r2SCAN+rVV10 gives Ge2Te2S (Fdd2) a D_calc of 4.55 g/cm³, an energy relative to competing phases of 16 meV per atom and a cohesive energy of 3.39 eV/atom.